Simulation summary

NiCl/NiSi(111) adsorption system (Ni/Si-terminated, 3.5 N(CH3)2/nm² preadsorbed), 1.16 nm² surface supercell
functional: rev-vdW-DF2
shortest bond from adsorbate Ni to surface Si: 2.22 Å
shortest bond from adsorbate Ni to surface Ni: 2.66 Å
Ni-Cl bond length within the adsorbate: 2.15 Å